Computed values

Crystal  Symmetry  Functional  Result
ZrCo2P2  P-3m1  HSE  ΔE_f -0.76 eV atom⁻¹
SrAgRhH6  F-43m  PET-OMAD-S (machine-learned potential)  mean atomic volume 10.1 Å3/atom